DFT results

* gaseous Rh(C4H6)⁺, cation of: (butadiene)rhodium: ωB97M-V//ωB97X-D3(BJ) ground-state spin multiplicity (2S + 1) 1
* gaseous RuH(PF3)3, name: hydridotris(trifluorophosphine)ruthenium: ωB97M-V//ωB97X-D3(BJ) ground-state spin multiplicity (2S + 1) 2
* gaseous Mo(iPrCp)2H⁻, anion of: hydridobis(isopropylcyclopentadienyl)molybdenum: ωB97M-V//ωB97X-D3(BJ) ground-state spin multiplicity (2S + 1) 1
* gaseous MnH(CO)3⁻, anion of: tricarbonylhydridomanganese: ωB97M-V//ωB97X-D3(BJ) (remark: spin-contaminated) ground-state spin multiplicity (2S + 1) 2